First-principles data

crystal & symmetry & system & method & remark & result \\
\hline
B1 ScN & - & rhodium-on-scandium substitution, site fraction 1/27 & DFT (PBEsol) & - & average DOS within approximately ±0.4 eV of the Fermi level 0.039 states/eV per atom \\
orthorhombic B4 Mo1 U1 & Cmmm & tantalum-on-uranium substitution, site fraction 1/4 & DFT (r2SCAN) & - & average DOS within approximately ±0.4 eV of the Fermi level 0.475 states/eV per atom; spin polarization near E$_{F}$ 18.29 %; highest spin magnetic moment among all atomic sites 1.443 μB \\
SrLaNi10 & Pmmm & - & DFT (r2SCAN) & - & average DOS within approximately ±0.4 eV of the Fermi level 0.956 states/eV per atom; spin polarization near E$_{F}$ -60.13 %; highest spin magnetic moment among all atomic sites 0.570 μB \\
Mg3RuZn8 & P3m1 & neutral Zn vacancy (site 1 of 4), 36-atom cell & hybrid DFT (HSE06) & - & average DOS within approximately ±0.4 eV of the Fermi level 0.215 states/eV per atom \\
tetragonal Al1 Ta8 & I4/mmm & - & DFT (PBEsol) & - & average DOS within approximately ±0.4 eV of the Fermi level 0.985 states/eV per atom \\
hexagonal Ag3 Ni1 Pt1 Y3 & P$\bar{6}$2c & - & DFT (r2SCAN) & - & average DOS within approximately ±0.4 eV of the Fermi level 0.583 states/eV per atom; ΔE$_{mix}$ vs. P$\bar{6}$2m Y$_{3}$Pt$_{2}$Ag$_{3}$ and P$\bar{6}$2m Y$_{3}$Ni$_{2}$Ag$_{3}$ 4.572 meV atom⁻¹ \\
C38-type MnAlGe & - & iron-on-aluminum substitution, site fraction 1/8 & hybrid DFT (HSE06) & - & average DOS within approximately ±0.4 eV of the Fermi level 0.320 states/eV per atom; spin polarization near E$_{F}$ -30.31 %; net spin magnetization integrated over the cell 29.29 μB; highest spin magnetic moment among all atomic sites 3.556 μB \\
tetragonal Ga1 P1 Pt5 & P4/mmm & lead-on-gallium substitution, site fraction 1/4 & DFT (PBEsol) & - & average DOS within approximately ±0.4 eV of the Fermi level 0.247 states/eV per atom \\
cubic Cs1 Eu1 F3 & Pm$\bar{3}$m & - & PBEsol+SOC & - & average DOS within approximately ±0.4 eV of the Fermi level 1.095 states/eV per atom; highest spin magnetic moment among all atomic sites 6.588 μB; largest single-atom μ$_{orb}$ (magnitude) 0.252 μB \\
tetragonal ordered LaPd$_{2}$Ga$_{1.5}$Al$_{0.5}$ & P$\bar{4}$m2 & - & optB88-vdW & - & average DOS within approximately ±0.4 eV of the Fermi level 0.682 states/eV per atom \\
orthorhombic LaTiO$_{3}$ & Pnma & fluorine-on-oxygen substitution (5-fold site), F doping level: 8.33% & HSE12s & doubtful: the cells may differ in a second way, such as a distortion that only some of them made, so their differences needn't come from the stated change & average DOS within approximately ±0.4 eV of the Fermi level 0.242 states/eV per atom \\
monoclinic Au6 Mg1 Zn5 & C2/m & neutral zinc monovacancy (site 3 of 3), supercell size: 24 atoms & DFT (PBEsol) & doubtful & average DOS within approximately ±0.4 eV of the Fermi level 0.250 states/eV per atom \\
Pt3Al & Pm-3m & Mo substituting for Al, 1 in 8 & DFT (PBEsol) & - & average DOS within approximately ±0.4 eV of the Fermi level 0.532 states/eV per atom \\
hexagonal Ba1 Cu1 Pt1 & P$\bar{6}$m2 & lanthanum-on-barium substitution, site fraction 1/8 & hybrid DFT (HSE06) & - & average DOS within approximately ±0.4 eV of the Fermi level 0.294 states/eV per atom \\
tetragonal Ir1 Pt2 Ti1 & P4/mmm & silver-on-platinum substitution, site fraction 1/16 & r2SCAN+rVV10 & - & average DOS within approximately ±0.4 eV of the Fermi level 0.467 states/eV per atom \\
CrFePd2Pt4 & P4/mmm & - & DFT (r2SCAN) & - & average DOS within approximately ±0.4 eV of the Fermi level 0.907 states/eV per atom; spin polarization near E$_{F}$ 22.48 %; highest spin magnetic moment among all atomic sites 3.530 μB; ΔE$_{mix}$ vs. P4/mmm CrFePt$_{6}$ and P4/mmm CrFePd$_{6}$ -14.99 meV atom⁻¹ \\
hexagonal Co1 Ru1 Ta1 & P6$_{3}$/mmc & neutral cobalt monovacancy, supercell size: 36 atoms & HSEsol & - & average DOS within approximately ±0.4 eV of the Fermi level 0.376 states/eV per atom \\
Pt5Al3 & Pbam & Ir substituting for Pt (next to 5 Al and 7 Pt), 1 in 20 & mTASK & - & average DOS within approximately ±0.4 eV of the Fermi level 0.229 states/eV per atom \\
CaNbPd6 & P4/mmm & - & OFR2 & doubtful & average DOS within approximately ±0.4 eV of the Fermi level 0.483 states/eV per atom \\
NbWS2Te2 & - & neutral W vacancy in a sheet, 36-atom cell & DFT (PBEsol) & - & average DOS within approximately ±0.4 eV of the Fermi level 0.481 states/eV per atom \\
La2PtSe & P63/mmc & - & rev-vdW-DF2 & - & average DOS within approximately ±0.4 eV of the Fermi level 0.659 states/eV per atom \\
hexagonal Pt2 Sr1 Zn3 & P6/mmm & - & r2SCAN+D3(BJ) & - & average DOS within approximately ±0.4 eV of the Fermi level 0.342 states/eV per atom \\
hexagonal P3 Ti5 & P6$_{3}$/mcm & tantalum-on-titanium substitution (5-fold site), site fraction 1/20 & hybrid DFT (HSE06) & - & average DOS within approximately ±0.4 eV of the Fermi level 0.574 states/eV per atom \\
monoclinic Pt2 Te3 & C2/m & silver-on-platinum substitution (next to 6 Te), site fraction 1/12 & hybrid DFT (HSE06) & - & average DOS within approximately ±0.4 eV of the Fermi level 0.320 states/eV per atom \\